Compound & Symmetry & System & Method & Remark & Result \\
\hline
Si(001)-(2×1) slab with the remaining surface sites passivated by hydrogen & - & band of the Si-H stretch of SiH bonded to B and two Si (one mode per cell) at the reacting site after the step BH3(g) → BH2* + H* (at the two atoms of one dimer (bare Si and bare Ge)), A$_{cell}$ = 2.4 nm² & DFT-PBEsol & the product may have lower forms & mean length of the bonds involved in the stretch 1.514 Å \\
a single Rh adatom on Mo(110) & - & - & RPBE & the same calculation in r2SCAN+rVV10 missed its lab check on metal adatoms & atomic adsorption energy with respect to the isolated atom (negative means binding) -5.458 eV \\
a-InGaZnO$_{4}$ cooled at a rate of 3 × 10¹² K/s & - & Ga atom (bonded to 5 O at 1.87 to 2.07 Å), pristine, quenched model 4 & DFT (r2SCAN) & such values missed their lab check; a learned potential made the glass & ⁷¹Ga quadrupolar coupling constant C_Q 8.0 MHz; η (EFG) 0.57 \\
α-cristobalite SiO$_{2}$(101) with 4.9 Q³ silanols/nm² & - & surface O atom (bonded to 2 Si, and to Ru of the adsorbate; 2.1 Å below the adsorbate-free surface's top heavy atom) beside the adsorbed product of the step O-Ru(C5H5)* + H2 → O-RuH* + CpH (earlier: RuCp2 binds at O-H and loses Cp as CpH), surface coverage 0.61 nm⁻² & r²SCAN ΔSCF on r²SCAN+rVV10 geometries & its lab check passed, but had no case like this; the product may have lower forms & O 1s core ionization energy (relative to the vacuum level of the surface with no adsorbate, calibrated using one experimental peak) 537.89 eV; O 1s relative binding energy (substrate line set to zero) -0.09 eV; O 1s CLS in the initial-state approximation, relative to the substrate peak 0.24 eV; final-state term of ΔE$_{B}$(O 1s) relative to the substrate peak -0.33 eV \\
bare monoclinic HfO2(-111) & - & ligand transfer O* + BF3 → O-BF2* + F*, which hands F to a top Hf atom (originally bonded to 6 O), 1.31 nm² cell & RPBE//r²SCAN+rVV10 & not checked against measurements; the ligand ends on another atom & reaction energy from the separated reactants to the product, at the best site found -0.81 eV \\
the aqueous cleavage of the Ge-Si bond of GeF3-SiH3 (a cluster model of SiGe) by HF & - & 3 further explicit waters, etchant at 1 mol/L, associative path & LC-ωPBE-D3(BJ)/SMD//B3LYP-D4 & this method missed its lab check; the change with temperature is unreliable; ωB97M-V's barriers for Ge and SiGe are far above those from measured etch rates & log10 of the Eyring rate constant per bond (s⁻¹) at 80 °C and 1 M etchant -15.9 \\
ruthenium metal (Ru) & P6$_{3}$/mmc & cobalt at a substitutional site & DFT (r2SCAN) & not checked against measurements & heat of solution of Co from bulk cobalt 0.59 eV \\
second saddle point on the path by which F⁻ cleaves the Ge–Si bond of the SiGe model compound Ge(SiH$_{3}$)(OH)$_{2}$-SiH$_{3}$ in water & - & 6 further explicit waters, etchant at 1 mol/L, direct path with no adduct; at this point: H transfer & B3LYP-D4/C-PCM & - & Ge–Si_LG distance (LG: leaving group) 4.042 Å; magnitude of the imaginary vibrational frequency 1027 1/cm \\